formula	system	theory	remark	reaction energy [eV]
C dangling bond (backed by three Si, a C adatom over a second-layer C) near the interface of nitrided SiO2 on the polar faces of 4H-SiC	0.5 Å into the amorphous SiO2 from interface 1, the Si face, (0001), of 4H-SiC against nitrided SiO2, total charge +1, reaction: C-H + H in a bond of the channel → bare C + H2	DFT-r2SCAN	one path at one site in one model; the bonds that change differ from those named; an end point may not be fully relaxed; the path dips below its end; the same calculation in HSE06 missed its lab check	-0.04
a regular O atom near the interface of amorphous HfO2 on amorphous In3GaZn2O8	1.6 Å into the amorphous In3GaZn2O8 from interface 2, total charge +1, reaction: O-H → H on another O, sought towards the channel's middle	HISS	one path at one site in one model; the reactants have a lower arrangement; the products have a lower arrangement; not checked against measurements	0.33
an N dangling bond (backed by two Si) near the interface of Si3N4 on the polar faces of GaN	2.7 Å into the amorphous Si3N4 from interface 1, the Ga face, (0001), of GaN against Si3N4, total charge 0, reaction: N-H + H′2 → N-H′ + HH′	r²SCAN+rVV10	one path at one site in one model; the bonds that change differ from those named; not checked against measurements	-1.09
V_O near the a-Al2O3/a-In3GaZn2O8 interface	2.6 Å into the amorphous In3GaZn2O8 from interface 1, total charge +2, reaction: among the atoms of H in the O vacancy + H on a nearby anion, a step that breaks In-H, Zn-H and O-H and forms In-H and O-H	HISS	one path at one site in one model; not checked against measurements	0.13
ordinary bond between two As atoms in the near-interface region of Al2O3 on (001)-oriented, As-terminated In0.5Ga0.5As	1.2 Å into the In0.5Ga0.5As from interface 2, the lower As-terminated (001) face of In0.5Ga0.5As against Al2O3, total charge 0, reaction: As-As + H2 → As-H + H-As	HISS	one path at one site in one model; not checked against measurements	-0.22
dangling orbital on nitrogen bridging two Si atoms close to where nitrided SiO2 meets the (110) face of silicon	0.3 Å into the amorphous SiO2 from interface 2, total charge +1, reaction: N-H + H in a bond of the channel → bare N + H2	DFT-HSE06	one path at one site in one model; the atom ends bonded to another, not bare; not checked against measurements	0.55
near-interface regular oxygen atom, a-HfO2 on a-InGaZn4O7	5.5 Å into the amorphous HfO2 from interface 2, total charge +1, reaction: among the atoms of O-H, a step that breaks O-H, O-Hf, Hf-H and Hf-O and forms Ga-O, O-Hf, O-Hf, Hf-O, Hf-O, Hf-O and O-H	DFT-HSE06	one path at one site in one model; an end point may not be fully relaxed; not checked against measurements	-1.35
near-interface Si dangling bond with three Si back-bonds at HfSiO4/Si(001)	0.6 Å into the Si from interface 1, the upper (001) face of Si against HfSiO4, total charge 0, reaction: Si• + HF → Si-F + H	HISS	one path at one site in one model; the released atom ends up bonded, not free; not checked against measurements	0.76
DB_Si (Ge2O back-bond configuration) near the Si0.75Ge0.25(001)/SiO2/HfO2 interface (Si0.75Ge0.25 at the in-plane lattice constant of Si)	0.4 Å into the Si0.75Ge0.25 from interface 4, the lower (001) face of Si0.75Ge0.25 against SiO2, total charge 0, reaction: among the atoms of Si-Cl + H2O, a step that breaks Si-Cl and forms Si-O, Hf-Cl and Cl-H	DFT-HSE06	one path at one site in one model; the reactants have a lower arrangement; not checked against measurements	-1.05
threefold-coordinated Si atom with one dangling bond and three N neighbours, near the interface between Si3N4 and the polar faces of Al0.25Ga0.75N	5.1 Å into the amorphous Si3N4 from interface 2, the N face, (000-1), of Al0.25Ga0.75N against Si3N4, total charge 0, reaction: Si• + HF → Si-F + H	HISS	one path at one site in one model; the start was held apart, and is no minimum; the path dips below its start; not checked against measurements	-0.43
SiO2 on Si0.75Ge0.25(001) strained to the silicon lattice	Si dangling bond (backed by two Si and one Ge, a model of the Pb1 centre) near the interface, 1.0 Å into the Si0.75Ge0.25 from interface 1, total charge 0, reaction: Si• + HCl → Si-Cl + H	HISS	one path at one site in one model; not checked against measurements	1.24
N dangling bond bonded to two Si, close to the interface of Si3N4 on (001) Si	1.6 Å into the amorphous Si3N4 from interface 1, total charge 0, reaction: N-H + H′2 → N-H′ + HH′	DFT-HSE06	one path at one site in one model; an end point may not be fully relaxed; not checked against measurements	0.00
a regular In-O bond near the interface of amorphous Al2O3 on amorphous InGaZn4O7	2.0 Å into the amorphous InGaZn4O7 from interface 2, total charge 0, reaction: among the atoms of In-O + HF, a step that breaks In-O, Zn-F, Zn-O, Zn-O, O-H and Al-O and forms In-F, Zn-O, Zn-O, Zn-F, O-Al, Al-O and O-H	HISS	one path at one site in one model; not checked against measurements	-0.80
non-defect Hf-O bond near the interface of a-SiO2 covered by a-HfO2	2.1 Å into the amorphous HfO2 from interface 1, total charge 0, reaction: among the atoms of Hf-O + NH3, a step that breaks Hf-O, Hf-O, Hf-O, Hf-O, Hf-O, Hf-O, Hf-O and N-H and forms Hf-O, Hf-N, Hf-O and O-H	DFT-r2SCAN	one path at one site in one model; an end point may not be fully relaxed; not checked against measurements	2.50
an O vacancy near the interface of amorphous Al2O3 on amorphous InGaZnO4	0.2 Å into the amorphous InGaZnO4 from interface 1, total charge 0, reaction: the O vacancy + H2 → 2 H on its cations	RPBE	one path at one site in one model; not checked against measurements	0.61
near-interface N-Ga3 dangling bond for Al2O3 on Al0.25Ga0.75N(0001)	1.0 Å into the Al0.25Ga0.75N from interface 2, the N face, (000-1), of Al0.25Ga0.75N against Al2O3, total charge 0, reaction: N• + H2 → N-H + H	HISS	one path at one site in one model; not checked against measurements	-0.50
non-defect Ga-O bond near the interface of a-InGa3Zn2O8 covered by a-Al2O3	1.3 Å into the amorphous Al2O3 from interface 1, total charge 0, reaction: among the atoms of Ga-O + H2, a step that breaks H-H and forms O-H and Al-H	r²SCAN+rVV10	one path at one site in one model; not checked against measurements	0.92
V_O near the a-Al2O3/a-SiO2 interface	0.5 Å into the amorphous SiO2 from interface 1, total charge +1, reaction: H in the O vacancy → the vacancy + H on a nearby anion	HISS	one path at one site in one model; the products have a lower arrangement; not checked against measurements	1.54
non-defect Ga-O bond near the interface of a-InGa3Zn2O8 covered by a-HfO2	1.6 Å into the amorphous InGa3Zn2O8 from interface 2, total charge 0, reaction: among the atoms of Ga-O + H2, a step that breaks Ga-O, In-O, In-O, Hf-O, Hf-H and H-H and forms In-H, O-Hf and O-H	r²SCAN+rVV10	one path at one site in one model; the reactants have a lower arrangement; the products have a lower arrangement; not checked against measurements	1.04
non-defect Hf-O bond near the interface of a-InGaZnO4 covered by a-HfO2	1.5 Å into the amorphous HfO2 from interface 2, total charge 0, reaction: Hf-O + H2 → Hf-H + H-O	DFT-r2SCAN	one path at one site in one model; not checked against measurements	0.39
near-interface Si dangling bond with three Si back-bonds at Al2O3/Si(001)	0.9 Å into the Si from interface 1, the upper (001) face of Si against Al2O3, total charge 0, reaction: Si-H + H2O → Si-OH + H2	r²SCAN+rVV10	one path at one site in one model; not checked against measurements	-0.29
near-interface Si dangling bond with three Si back-bonds at HfO2/Si(001)	0.7 Å into the Si from interface 2, the lower (001) face of Si against HfO2, total charge 0, reaction: Si• + NH3 → Si-NH2 + H	DFT-r2SCAN	one path at one site in one model; the released atom ends up bonded, not free; not checked against measurements	-0.09
non-defective Si–O linkage near the a-SiO2/a-InGaZnO4 heterointerface (model 2)	2.1 Å into the amorphous SiO2 from interface 1, total charge 0, reaction: Si-O + a free H atom → Si• + H-O	r²SCAN+rVV10	one path at one site in one model; an end point may not be fully relaxed; the path dips below its end; not checked against measurements	0.40
near-interface Ge dangling bond with three Ge back-bonds at Al2O3/Ge(001)	0.7 Å into the Ge from interface 1, the upper (001) face of Ge against Al2O3, total charge 0, reaction: among the atoms of Ge• + HF, a step that breaks Ge-Ge and O-H and forms Ge-H and Ge-O	r²SCAN+rVV10	one path at one site in one model; the end is hardly a minimum; not checked against measurements	1.67